Computed values

| Formula | Space group | Method | Atomic volume [Å³/atom] |
|---|---|---|---|
| Br4Cl2HfIn2 | C2/m | rev-vdW-DF2 | 30.4 |
| LaMgY | I4mm | PET-MAD-S 1.6 (machine-learned potential) | 31.4 |